Computed values

1. hexagonal CrCoGe in #194: DFT (r2SCAN) magnetization M 0.0 Bohr magnetons per atom
2. monoclinic Hg₃SeS₂ in #9: TASK calculated min. direct gap minus Eg (TASK mGGA) 0.00 eV
3. monoclinic Pd₇Au₅ in #12: OFR2 density ρ 15.25 g/cm³, DOS at the Fermi level 1.12 per eV per atom
4. orthorhombic Ag₂HgSiO₄ in #42: DFT (r2SCAN) ΔHf -1.2 eV atom⁻¹
5. orthorhombic perovskite LaCrO₃: r²SCAN+U magnetization M 0.0 Bohr magnetons per atom
6. zinc-blende MgSe in #216: RPA on RPBE's orbitals, for r²SCAN+rVV10's lowest face RPA surface energy 0.60 J/m2
7. monoclinic Pb₃(PO₄)₂ in #15, (100)-oriented surface: DD-RSH-CAM, as a correction to r²SCAN EA (DD-RSH-CAM) 1.03 eV, E_vac − E_VBM (DD-RSH-CAM, lowest-energy surface) 7.20 eV
8. tetragonal Pt₈Sb in #139: DFT (r2SCAN) density ρ 19.66 g/cm³, formation energy with respect to competing phases 30 meV/atom, crystal binding energy relative to isolated atoms 5.42 eV atom⁻¹, DOS at the Fermi level 1.03 per eV per atom